- bixbyite scandium oxide, nearest-neighbor H(i)–F(O) pair, most stable geometry for each charge state: DFT-HSE06 (remark: not checked against measurements) lowest principal value of the force dipole tensor at defect charge q = 0 (positive when it dilates the crystal) 3.6 eV, intermediate principal elastic dipole component, charge 0 (sign convention: positive = expansive) 4.8 eV, elastic dipole tensor, max. principal value (q = 0, > 0 for expansion) 6.5 eV
- cubic indium oxide, Y(In), most stable geometry for each charge state: DD-r²SCAN (remark: the supercell may bias an open shell's anisotropy; not checked against measurements) P_min (q = +1, EF at VBM), lowest principal value of the elastic dipole tensor Pij (P > 0 for expansion) 4.4 eV, intermediate principal component of the defect elastic dipole in charge state +1, Fermi energy at the valence-band maximum, positive for a defect that expands the host 9.1 eV, largest principal elastic dipole component, q = +1, Fermi level referenced to and set at the VBM (positive sign for lattice dilation) 10.7 eV
- cubic Y2O3 (Ia-3), F on O's site next to interstitial H, in its lowest form at each charge: DFT-HSE06 (remark: the supercell may bias an open shell's anisotropy; not checked against measurements) P_min (q = -1, EF at VBM), lowest principal value of the elastic dipole tensor Pij (P > 0 for expansion) 3.7 eV, intermediate principal component of the defect elastic dipole in charge state -1, Fermi energy at the valence-band maximum, positive for a defect that expands the host 6.5 eV, largest principal elastic dipole component, q = -1, Fermi level referenced to and set at the VBM (positive sign for lattice dilation) 7.4 eV
- monoclinic hafnium oxide (P21/c, #14), Br(O), most stable geometry for each charge state: DD-r²SCAN (remark: the supercell may bias an open shell's anisotropy; not checked against measurements) lowest principal value of the force dipole tensor at defect charge q = 0 (positive when it dilates the crystal) 5.1 eV, intermediate principal elastic dipole component, charge 0 (sign convention: positive = expansive) 11.2 eV, elastic dipole tensor, max. principal value (q = 0, > 0 for expansion) 27.2 eV
- magnesium oxide, Zr(Mg), most stable geometry for each charge state: DFT-r2SCAN (remark: the supercell may bias an open shell's anisotropy; not checked against measurements) lowest principal value of the force dipole tensor at defect charge q = 0 (positive when it dilates the crystal) 10.1 eV, intermediate principal elastic dipole component, charge 0 (sign convention: positive = expansive) 10.1 eV, elastic dipole tensor, max. principal value (q = 0, > 0 for expansion) 13.1 eV
- gallium nitride, nearest-neighbor V(N)–P(N) pair, most stable geometry for each charge state: DFT-HSE06 (remark: not checked against measurements) P_min (q = +1, EF at VBM), lowest principal value of the elastic dipole tensor Pij (P > 0 for expansion) 12.9 eV, intermediate principal component of the defect elastic dipole in charge state +1, Fermi energy at the valence-band maximum, positive for a defect that expands the host 18.1 eV, largest principal elastic dipole component, q = +1, Fermi level referenced to and set at the VBM (positive sign for lattice dilation) 19.0 eV
- IGZO (P2/m, #10), nearest-neighbor Li(Zn)–Hf(In) pair, ordered cations, ground-state configuration in each charge state: DFT-HSE06 (remark: the supercell may bias an open shell's anisotropy; not checked against measurements) P_min (q = +1, EF at VBM), lowest principal value of the elastic dipole tensor Pij (P > 0 for expansion) -2.8 eV, intermediate principal component of the defect elastic dipole in charge state +1, Fermi energy at the valence-band maximum, positive for a defect that expands the host -0.8 eV, largest principal elastic dipole component, q = +1, Fermi level referenced to and set at the VBM (positive sign for lattice dilation) 0.2 eV
- sinoite (disilicon dinitride oxide), nearest-neighbor H(i)–V(O) pair, most stable geometry for each charge state: DFT-HSE06 (remark: not checked against measurements) P_min (q = -1, EF at VBM), lowest principal value of the elastic dipole tensor Pij (P > 0 for expansion) -11.6 eV, intermediate principal component of the defect elastic dipole in charge state -1, Fermi energy at the valence-band maximum, positive for a defect that expands the host -2.4 eV, largest principal elastic dipole component, q = -1, Fermi level referenced to and set at the VBM (positive sign for lattice dilation) 1.0 eV
- rhombohedral LaAlO3 (R-3c), Mg on Al's site, in its lowest form at each charge: DFT-r2SCAN (remark: rough, as the host's stress is far from linear; not checked against measurements) P_min (q = -1, EF at VBM), lowest principal value of the elastic dipole tensor Pij (P > 0 for expansion) 8.3 eV, intermediate principal component of the defect elastic dipole in charge state -1, Fermi energy at the valence-band maximum, positive for a defect that expands the host 9.2 eV, largest principal elastic dipole component, q = -1, Fermi level referenced to and set at the VBM (positive sign for lattice dilation) 9.2 eV
- monoclinic ZrO2 (P21/c), Mg on Zr's site, in its lowest form at each charge: DFT-r2SCAN (remark: not checked against measurements) P_min (q = -2, EF at VBM), lowest principal value of the elastic dipole tensor Pij (P > 0 for expansion) -3.0 eV, intermediate principal component of the defect elastic dipole in charge state -2, Fermi energy at the valence-band maximum, positive for a defect that expands the host -0.9 eV, largest principal elastic dipole component, q = -2, Fermi level referenced to and set at the VBM (positive sign for lattice dilation) 6.8 eV
- germanium, nearest-neighbor H(i)–C(Ge) pair, most stable geometry for each charge state: DD-r²SCAN P_min (q = -1, EF at VBM), lowest principal value of the elastic dipole tensor Pij (P > 0 for expansion) -11.9 eV, intermediate principal component of the defect elastic dipole in charge state -1, Fermi energy at the valence-band maximum, positive for a defect that expands the host -11.9 eV, largest principal elastic dipole component, q = -1, Fermi level referenced to and set at the VBM (positive sign for lattice dilation) 3.4 eV
- zinc oxide, nearest-neighbor V(Zn)–Al(Zn) pair, most stable geometry for each charge state: DFT-HSE06 (remark: not checked against measurements) P_min (q = +1, EF at VBM), lowest principal value of the elastic dipole tensor Pij (P > 0 for expansion) 0.6 eV, intermediate principal component of the defect elastic dipole in charge state +1, Fermi energy at the valence-band maximum, positive for a defect that expands the host 1.9 eV, largest principal elastic dipole component, q = +1, Fermi level referenced to and set at the VBM (positive sign for lattice dilation) 2.8 eV